Computed values

Compound  Case  Method  Remark  Log10 of the uptake rate on Mo(110) over that on hydroxylated cristobalite (250 °C)  Log10 of the uptake rate on Mo(110) over that on hydroxylated cristobalite (400 °C)  Log10 of the uptake rate on Mo(110) over that on hydroxylated cristobalite (550 °C)
bare Mo(110) versus α-cristobalite SiO2(101) with 4.9 single silanols per nm²  initial uptake of MoCl5 after the inhibitor aniline (100 Pa; a layer with a one-molecule gap in each cell wherever it stays), precursor at 10 Pa  transition-state theory on rev-vdW-DF2//r2SCAN+rVV10 (no better than guessing on published processes)  this method missed its lab check on sticking probabilities; first steps on ideal surfaces, not a film's selectivity; this approach missed its lab check on selectivity; uptake on Mo(110) may be too high; uptake on hydroxylated cristobalite may be too high  0.0  0.2  0.8